Simulation summary

| crystal | space group | case | experiment | method | remark | result |
|---|---|---|---|---|---|---|
| α-Al$_2$O$_3$ | R$\bar{3}$c | N$_{\mathrm{O}}$ defect, 1/24 substitution | undoped Al2O3 (α, R-3c): band gap 8.8 eV (direct) | HSE06@PBE | - | calculated maximum gap around the Fermi energy 4.064 eV; calculated gap between the highest occupied and lowest unoccupied levels 2.870 eV; net μ$_{spin}$ per cell 1 μ_B; maximum site-projected spin moment 0.267 μ_B |
| In4TeSe2S | Pm | - | - | RPBE | doubtful: it includes the strain energy of another functional's geometry | enthalpy of formation -0.44 eV per atom |
| P$_2$Se$_3$ | C2/m | - | - | PBE+D3(BJ) | - | Voigt–Reuss–Hill shear modulus 26.94 GPa; Hill Young's modulus E$_H$ 62.51 GPa |
| TaNbO5 | Pm | neutral Nb vacancy, 28-atom cell | - | DFT (PBEsol) | doubtful: the moment doesn't fit the electron count, so bands are partly filled on this k-mesh | calculated maximum gap around the Fermi energy 1.627 eV; calculated gap between the highest occupied and lowest unoccupied levels 0.000 eV |
| BiFe$_2$AlO$_6$ | R3 | Ti$_{\mathrm{Bi}}$ defect, 1/4 substitution | - | DFT (PBE) | - | lattice parameter along the a axis 5.204 Å; unit cell dimension c 14.09 Å; mean dopant–neighbour distance over the 6 closest atoms 2.048 Å; relative change in volume per atom -2.312 % |
| Nb$_2$Mo$_3$ (100) surface | C2/m | slab thickness = 13.1 Å | - | DFT (PBEsol) | - | electronic DOS in a window of about ±0.2 eV centered on the Fermi energy 0.744 states/eV per atom |
| Si$_2$CGe | P3m1 | neutral V$_{\mathrm{Si}}$ defect (next to 4 Ge), vs. pure elements, 32 atoms/cell | - | DFT (PBEsol) | doubtful | energy of formation -1.53 eV |
| Cr$_3$Co$_3$Ir$_2$ | P$\bar{6}$m2 | - | - | RPBE | doubtful: the average over energy may be far from the value at the Fermi level itself, and can even change the other way | electronic DOS in a window of about ±0.4 eV centered on the Fermi energy 1.117 states/eV per atom |